Ba2CdSe3 (Pnma), Ga_Cd defect, 1 of 8 replaced by PET-MAD-S 1.6+D3(BJ) (machine-learned potential) -> energy of substitution 0.36 eV